Calculated properties

r²SCAN+rVV10 gives the band of the umbrella of CH3 bonded to N (2 modes per cell) at the reacting site after the step O-H* + SiMe2(NMe2)2 → O-SiMe2(NMe2)* + HNMe2 on hydroxyl-terminated α-Al<sub>2</sub>O<sub>3</sub>(0001) (15.3 μ-OH/nm²) (cell covering 1.4 square nanometres) (remark: such values missed their lab check in r2SCAN+rVV10; the product may have lower forms) a harmonic frequency ω of the band's lowest-frequency mode of 1426 cm-1 and a maximum harmonic wavenumber among the band's modes of 1452 cm-1.

r²SCAN+rVV10 predicts that the band of the rock of CH3 bonded to N (mixed with the antisymmetric N-C stretch of CH3 bonded to N; the 2nd highest in wavenumber of 4 such; 3 modes per cell) at the reacting site after the step N-H* + HfCp(NMe2)3 → N-Hf(C5H5)(NMe2)2* + HNMe2 on β-Si3N4(0001) with 6.0 NH2 and 6.0 NH per nm² (1.5 nm² cell) (remark: such values missed their lab check in r2SCAN+rVV10; the product may have lower forms) has a harmonic frequency ω of the band's lowest-frequency mode of 1148 cm-1 and a maximum harmonic wavenumber among the band's modes of 1157 cm-1.